gamma-Ti3O5 in C2/c | HSE06 hybrid DFT (remark: doubtful: the cell isn't fully relaxed) | electronic DOS in a window of about ±0.4 eV centered on the Fermi energy 0.110 states/eV per atom
TiIrSi in Pnma, #62, W(Ti), 1 of 8 replaced | HSE06 hybrid DFT (remark: doubtful: the cells may differ in a second way, such as a distortion that only some of them made, so their differences needn't come from the stated change) | substitution energy E_sub 1.47 eV
CdZn2Se3 in I-4m2, #119, neutral Vac(Zn), vs. pure elements, 30 atoms/cell | DFT (PBEsol) | formation energy 3.27 eV
Cu10Hg4AlGa in Cmmm, #65 | r2SCAN meta-GGA (remark: doubtful: the cell and its end members may not have kept one structure) | mixing enthalpy with respect to I4/mmm Cu5Hg2Al and I4/mmm Cu5Hg2Ga 0.173 meV/atom
Ag5Al3 in R3m, #160 | DFT (PBEsol) | volume per atom 16.3 Å³ per atom
HfFeCo4 in F-43m, #216, neutral Co(Hf), 24 atoms per supercell | DFT (PBEsol) | electronic DOS in a window of about ±0.4 eV centered on the Fermi energy 1.191 states/eV per atom | spin polarisation of the electronic states near the Fermi level -57.46 % | total spin magnetic moment of the cell 34.21 μ_B | maximum local spin moment 2.807 μ_B
scandium(III) iodide, Y(Sc) in a sheet, 1 of 8 replaced | HSE06 hybrid DFT | lattice constant a 7.354 angstrom | separation of the outermost nuclei along the surface normal 3.467 angstrom | mean distance between the dopant and its 6 nearest neighbours 3.018 angstrom | relative variation of the area per atom 1.284 %
BaCaPb in Pnma, #62, Sn(Pb), 1 of 8 replaced | PET-OMat-S (machine-learned potential) | substitution energy E_sub -0.26 eV